Calculations on Sc$_{2}$Zr$_{2}$BiSb (space group I4mm) (lattice fixed to that of Sc$_{2}$Ti$_{2}$BiSb) with r²SCAN yield a mean distance to the nearest neighbour of 2.858 Å and a mean distance from the Zr site to its 12 nearest neighbours of 3.095 Å. With r²SCAN, we obtain for Rb2GeSeTe (space group P21/m) a lowest optical phonon at the zone centre (negative if imaginary) of 25.13 cm⁻¹.